Relaxed structures from a DFT study of these cases:
- solid Cr(C5Me5)(C6H10)(NO) (C6H10 has SMILES C=C(C)C(=C)C); molecular crystal
- gaseous Cr(C5Me5)(C6H10)(NO) (C6H10 has SMILES C=C(C)C(=C)C)

They can include metastable forms, forms that only their symmetry keeps from distorting, and reference structures, such as a clean host or a free molecule. Many lattices were held, and may come from another functional.

The crystal (CrC16H25NO), relaxed in rev-vdW-DF2 with the lattice free:
{"group": "P2_1/c", "cell": {"a": 8.605, "b": 23.485, "c": 8.475, "beta": 117.79}, "sites": [["C", "4e", 0.0752, 0.1608, 0.83], ["C", "4e", 0.1138, 0.2455, 0.0442], ["C", "4e", 0.121, 0.659, 0.7631], ["C", "4e", 0.1327, 0.0839, 0.6422], ["C", "4e", 0.1813, 0.2002, 0.9682], ["C", "4e", 0.1889, 0.1268, 0.7889], ["C", "4e", 0.2635, 0.0042, 0.3], ["C", "4e", 0.2939, 0.0242, 0.0214], ["C", "4e", 0.3502, 0.5793, 0.2231], ["C", "4e", 0.351, 0.0336, 0.2048], ["C", "4e", 0.3607, 0.1913, 0.0082], ["C", "4e", 0.366, 0.1464, 0.8971], ["C", "4e", 0.4294, 0.1256, 0.3582], ["C", "4e", 0.4788, 0.0789, 0.2854], ["C", "4e", 0.4802, 0.6283, 0.6279], ["C", "4e", 0.4883, 0.7277, 0.3692], ["Cr", "4e", 0.249, 0.1128, 0.0712], ["H", "4e", 0.0004, 0.7307, 0.4412], ["H", "4e", 0.0218, 0.0579, 0.6319], ["H", "4e", 0.0719, 0.2165, 0.4565], ["H", "4e", 0.0902, 0.1049, 0.5116], ["H", "4e", 0.1302, 0.5104, 0.7058], ["H", "4e", 0.1713, 0.6163, 0.8145], ["H", "4e", 0.1728, 0.6885, 0.8783], ["H", "4e", 0.1762, 0.672, 0.6749], ["H", "4e", 0.1876, 0.5062, 0.4494], ["H", "4e", 0.2148, 0.2406, 0.6764], ["H", "4e", 0.2407, 0.0546, 0.6634], ["H", "4e", 0.2532, 0.554, 0.11], ["H", "4e", 0.2555, 0.0312, 0.4019], ["H", "4e", 0.2952, 0.6224, 0.2093], ["H", "4e", 0.3427, 0.5337, 0.869], ["H", "4e", 0.3452, 0.1208, 0.4218], ["H", "4e", 0.3542, 0.6428, 0.5197], ["H", "4e", 0.3587, 0.56, 0.3446], ["H", "4e", 0.361, 0.7059, 0.3215], ["H", "4e", 0.3836, 0.0308, 0.9651], ["H", "4e", 0.4711, 0.5817, 0.6377], ["H", "4e", 0.4805, 0.6619, 0.0942], ["H", "4e", 0.4824, 0.7334, 0.9395], ["H", "4e", 0.4924, 0.646, 0.7542], ["H", "4e", 0.4981, 0.2418, 0.2476], ["N", "4e", 0.0831, 0.1064, 0.1181], ["O", "4e", 0.0416, 0.6092, 0.352]]}

A free molecule (16 C, 1 Cr, 25 H, 1 N and 1 O atoms), relaxed in rev-vdW-DF2:
44
pbc="F F F"
H -2.589 2.862 -0.665
H -1.035 3.642 -1.063
H -2.181 3.214 -2.358
H -0.897 -0.868 -2.916
H -2.662 -0.75 -2.957
H -1.889 -1.831 -1.783
H -0.477 -3.532 1.468
H -1.413 -2.945 0.08
H -1.777 -2.348 1.714
H -1.271 -0.785 3.224
H -0.219 0.602 3.565
H 0.322 -1.043 3.972
H 1.246 -1.73 -2.366
H 0.167 -2.903 -1.582
H 1.914 -2.961 -1.283
H 3.074 0.78 2.713
H 1.606 1.778 2.823
H 2.706 1.972 1.445
H 3.879 -0.464 -0.499
H 3.237 1.19 -0.611
H 2.808 -0.018 -1.841
H 0.869 2.311 -1.95
H 0.637 0.537 -2.389
H -2.858 -0.815 0.224
H -2.869 1.003 0.488
O -0.673 2.815 1.787
N -0.532 1.917 0.993
C -1.763 2.885 -1.39
C -1.793 -0.856 -2.282
C -0.963 -2.639 1.036
C -0.226 -0.443 3.223
C 1.057 -2.279 -1.43
C 2.257 1.233 2.125
C 2.987 0.131 -0.767
C 0.26 1.408 -1.849
C -2.423 0.155 -0.033
C -1.121 1.537 -1.577
C -1.814 0.291 -1.304
C 0.039 -1.542 0.867
C 0.393 -0.583 1.868
C 0.915 -1.367 -0.251
C 1.509 0.179 1.371
C 1.814 -0.291 0.061
Cr -0.248 0.546 0.1
